First-principles data

formula; symmetry; case; method; result
AlGaIn3Sb5; R3m; -; DFT-r2SCAN; "lattice parameter a 4.526 Å; unit-cell edge length c 55.43 Å"
ordered Sn0.25Si0.25Ge0.5; P3m1; indium substitutional on silicon (In_Si) (site 3 of 3), 1 out of 9; DFT-PBE; "lattice parameter a 4.210 Å; unit-cell edge length c 20.49 Å; mean dopant–neighbour distance over the 4 closest atoms 2.668 Å; relative change in mean atomic volume 1.340 %"
Sb2SeTe2; R3m; -; PBE+D3(BJ); "lattice parameter a 4.194 Å; unit-cell edge length c 29.10 Å"
Ga3PAsSb; P3m1; tellurium substitutional on antimony (Te_Sb), 1 out of 4; DFT-PBEsol; "lattice parameter a 4.081 Å; unit-cell edge length c 9.975 Å; mean dopant–neighbour distance over the 4 closest atoms 2.691 Å; relative change in mean atomic volume 1.113 %"